Computed values

Crystal  Case  Theory  Remark  Result
adsorbate-free Mo (110) facet  surface Mo atom (bonded to 10 Mo, and to 2 C and Ni of the adsorbate; 0.1 Å above the adsorbate-free surface's top heavy atom; one of 2 alike) beside reacted NiCp2 (split into C10H9Ni (on Mo) and H (on Mo)), adsorbate coverage of 0.89 per nm²  r²SCAN ΔSCF on r²SCAN+rVV10 geometries  its lab check passed, but had no case like this; other products may be lower  Mo 3d5/2 binding energy (referenced to the Fermi level, calibrated to one measured line) 227.69 eV; Mo 3d5/2 CLS relative to the substrate component -0.20 eV; Mo 3d5/2 core-level shift excluding final-state screening, relative to the same line of the substrate -0.05 eV; final-state contribution to the Mo 3d5/2 core-level shift relative to the substrate peak -0.15 eV
adsorbate-free Pt (111) facet  Mo atom (in Cl3MoO; bonded to O and 3 Cl, and to Pt of the surface) of the adsorbed product of the step MoOCl4 → MoOCl3* + Cl*, adsorbate coverage of 0.94 per nm²  RPBE ΔSCF on r²SCAN+rVV10 geometries  its lab check passed, but had no case like this; the program warned about the relaxation's electronic state; its calibration, in a metal, may not carry over; the product may have lower forms; about the mean of a spin-split line; less sure for a transition metal in a compound  Mo 3d5/2 binding energy (referenced to the Fermi level, calibrated to one measured line) 229.20 eV